Ba1 La3 Mn4 O10 (Cc, #9) / r2SCAN+U / hole eff. mass (c direction): 0.18 m₀ / m*h,b: 1.6 m₀